Calculated properties

crystal & system & functional & Si 2p3/2 BE (vs. E$_{vac}$ of the adsorbate-free surface, one-point calibration to experiment) [eV] & Si 2p3/2 core-level shift with respect to the substrate line [eV] \\
\hline
clean Si(100)-p(2×2) surface with asymmetric dimers & surface Si atom (bonded to 3 Si, and to C of the adsorbate; 0.4 Å below the adsorbate-free surface's top heavy atom; one of 2 alike) beside intact adsorbed C2H2, coverage 0.85 × 10¹⁴ cm⁻² & PBEsol ΔSCF on r2SCAN+rVV10 geometries & 104.22 & -0.12 \\